{"formula": "clean monoclinic ZrO2(-111) surface", "case": "surface Zr atom (bonded to 6 O, and to Cl of the adsorbate; 1.0 Å below the adsorbate-free surface's top heavy atom; one of 2 alike) beside intact adsorbed MoO2Cl2, surface concentration Γ = 0.75 nm⁻²", "xc": "r²SCAN ΔSCF on r²SCAN+rVV10 geometries", "remark": "its lab check passed, but had no case like this; its calibration, in a metal, may not carry over; at best metastable, as a reacted form is lower; less sure for a transition metal in a compound", "Zr 3d5/2 binding energy (referenced to the vacuum level of the adsorbate-free surface, calibrated to one measured line) [eV]": 186.79}
{"formula": "non-crystalline InGaZnO4 carrying 6.9 OH per nm² of surface", "case": "Zr atom (bonded to 4 Cl, and to 2 O of the surface) of intact adsorbed ZrCl4, surface concentration Γ = 0.86 nm⁻²", "xc": "r²SCAN ΔSCF on r²SCAN+rVV10 geometries", "remark": "its lab check passed, but had no case like this; one small patch, and a learned potential made the glass; the surface is metastable, as it has a lower form; its calibration, in a metal, may not carry over; a bond of the surface opens; less sure for a transition metal in a compound", "Zr 3d5/2 binding energy (referenced to the vacuum level of the adsorbate-free surface, calibrated to one measured line) [eV]": 186.49}
{"formula": "H–Si(100)(2×1) with one Si–H bond per dimer atom", "case": "Zr atom (bonded to 4 Cl and H) of intact adsorbed ZrCl4, surface concentration Γ = 0.85 nm⁻²", "xc": "HSE06 ΔSCF on r²SCAN+rVV10 geometries", "remark": "its lab check passed, but had no case like this; its calibration, in a metal, may not carry over; less sure, as electrons probably drifted into a level that the hole pulls down; less sure for a transition metal in a compound", "Zr 3d5/2 binding energy (referenced to the vacuum level of the adsorbate-free surface, calibrated to one measured line) [eV]": 187.48}
{"formula": "OH-terminated α-cristobalite SiO2(101) bearing 4.9 single Si–OH groups per square nanometer", "case": "Zr atom (in C9H17N2O3Zr; bonded to 2 N and 5 C, and to O of the surface) of the adsorbed product of the step O-Zr(C5H5)(NMe2)2* + O3 → O-Zr(C5H5)(NMe2)(NMeCH2-OOOH)* (earlier: ZrCp(NMe2)3 binds at O-H and loses NMe2 as HNMe2), surface concentration Γ = 0.61 nm⁻²", "xc": "r²SCAN ΔSCF on r²SCAN+rVV10 geometries", "remark": "its lab check passed, but had no case like this; its calibration, in a metal, may not carry over; the product may have lower forms; less sure for a transition metal in a compound", "Zr 3d5/2 binding energy (referenced to the vacuum level of the adsorbate-free surface, calibrated to one measured line) [eV]": 186.81}